Computed values

Compound  System  Functional  Remark  Result
amorphous In-Ga-O with In:Ga = 3:1  O atom (bonded to 3 In and 1 Ga at 1.98 to 2.37 Å), defect-free, quenched sample 6  HSE06 on r2SCAN geometries  such values missed their lab check; a learned potential made the glass; the sign means little, as η is near 1  ¹⁷O quadrupolar coupling constant C_Q -2.52 MHz
the reaction SiHCl3* → SiHCl2* + Cl* on Si-terminated MnP-type RhSi(011) (axes b < a < c) precovered with 20.2 Rh per nm²  1.58 nm² cell  harmonic transition-state theory on optB88-vdW//rev-vdW-DF2  the same calculation in rev-vdW-DF2 missed its lab check on clean surfaces' barriers; the saddle is mainly another motion than the bond's breaking  log10(k_rev/s⁻¹) at 300 °C, per site at unit coverages -10.8; log10 of the fraction of gas-phase collisions with the surface that lead to reaction at 300 °C 0.0
sapphire (Al2O3)  Os_{Al} center, charge +1, spin 1, about C1 symmetry, nucleus: O with 3 Al at 1.90 to 2.07 Å and 1 Os at 1.98 Å, 1.98 Å from the atom with the most spin  PBEsol on HSE06 geometries  not fully relaxed; the sign means little, as η is near 1  nuclear quadrupole coupling constant of ¹⁷O 2.76 MHz
all-amorphous Al2O3-on-SiO2 stack  O atom (bonded to 1 H at 0.98 Å and 2 Al at 1.80 to 1.81 Å; bonded to the added H; 0.5 Å into the amorphous SiO2 from the interface) at interstitial H (charge +1; 1.5 Å into the amorphous SiO2 from the interface) in a stack  PBEsol ΔSCF on HSE06 geometries  atoms' shifts narrowly missed their lab check; one small model of the interface; includes a wider rearrangement of the stack; includes this model's interface dipole  O 1s BE shift (reference: mean peak position inside the amorphous Al2O3, defect absent) 2.52 eV; O 1s initial-state shift with respect to the average binding energy in the interior of the amorphous Al2O3 without the defect 1.82 eV; O 1s CLS, screening part (ref. mean line inside defect-free a-Al2O3) 0.70 eV